Computed values

Within r2SCAN, a (100) surface slab of yttrium zirconium germanide YZrGe (≈8-Å-thick layer, indices in the ordered crystal's lattice basis) is found to have a WF of 3.45 eV.

MgZnPb4Sn2Se4S4 in Pm, no. 6 was studied in PET-OMat-S (machine-learned potential), where its formation energy equals -0.58 eV/atom.

Within r2SCAN+D3(BJ), a free-standing 2D crystal of InGeS3 in C2/m, no. 12 (layer number N = 1) is found to have a cleavage energy of 0.29 J m-2.

Within r2SCAN, a neutral Al-site vacancy in AlB4P3As2 in R3m, no. 160 (70-atom supercell) is found to have an average outward breathing displacement of the defect's nearest neighbours of -0.313 Å and a maximum host-atom displacement of 0.672 Å.

Within PET-OMat-S (machine-learned potential), a neutral Li-on-Mn antisite in lithium scandium manganese sulfide Li2ScMnS4 in P2/m, no. 10 (vs. pure elements, 32 atoms/cell) is found to have an E_f of -0.86 eV.

Within r2SCAN, a (0001) surface slab of Ti3Mo2 intermetallic (approximately 9 Å thick, {111} in cubic notation, with niobium replacing the outermost titanium) is found to have a WF of 3.71 eV.

Within optB86b-vdW, a neutral As-on-In antisite (site 4 of 4) in In6PAs5 in R3 (48-atom cell, from the pure elements) (remark: doubtful: it includes the strain energy of another functional's geometry) is found to have an E_f of 1.50 eV.

Within PBEsol+DMFT, a Fe-for-Ru substitution (site 4 of 4) in Ru7Ir3 intermetallic in P-6m2, no. 187 (x_Fe = 14.3%) is found to have a maximum long-time d-shell magnetic moment in the paramagnetic phase of 1.592 μB and a largest instantaneous d-electron local moment of 2.383 μB.

A neutral S-on-Hg antisite (site 1 of 3) in ordered Hg0.5Zn0.5S in Pm, no. 6 (24-atom supercell) was studied in HSE06, where its computed max. energy gap near EF equals 1.810 eV and its computed occupied-unoccupied gap equals 1.810 eV.

Within vdW-DF3-opt2, a (100) film of YPdAs (about 14 Å thick (on the ordered crystal's own axes)) is found to have a WF of 2.92 eV.

A (001)-oriented surface of hafnium nickel phosphide HfNi4P2 in P4_2/mnm, no. 136 (slab thickness = 7.1 Å) was studied in MACE-MPA-0 (machine-learned potential), where its surface energy equals 1.97 J m-2.

Within HSE03, a free-standing 2D crystal of GeSb2Se4 in R3m, no. 160 (layer number N = 1) (remark: doubtful) is found to have an E_vac − E_CBM of 5.47 eV.

A neutral Cu vacancy (next to 6 Al and 6 Cu) in Ag2Cu2Al3 in R3m (28-atom cell, from the pure elements) was studied in PET-OMat-S (machine-learned potential), where its E_f equals 0.90 eV.

Within HSEsol, a (11-20)-oriented surface of ordered Mg0.5Cd0.5Se in R-3m, no. 166 (slab thickness = 7.9 Å) is found to have a computed smallest direct gap of 1.355 eV.

Within r2SCAN+D3(BJ), ordered TaSe1.75S0.25 in Pm, no. 6 is found to have an average distance from Se to its 3 nearest neighbors of 2.593 Å and an average distance from S to its 3 nearest neighbors of 2.462 Å.

Ba4IrCuZn2 intermetallic in P-6m2, no. 187 was studied in r2SCAN, where its a equals 4.483 Å and its c equals 17.20 Å.